Calculations on orthorhombic Sb1 Se4 Y5 (No. 71) with r2SCAN yield a bulk modulus of 79 GPa.